Formula, Method, Remark, Density [g/cm³], Rough bulk modulus [GPa]
amorphous Cu50Ta50, DFT-r2SCAN, not checked against measurements; a learned potential made the glass, 13.54, 190